First-principles data

Hf2Pd/β-Ga2O3(100) Schottky contact; r²SCAN; interface energy: -2.65 J/m²
Zr3Al/a-HfSiO4; r²SCAN (remark: a learned potential made the glass; this method failed a lab check: effective work function on HfO₂); effective work function: 3.893 eV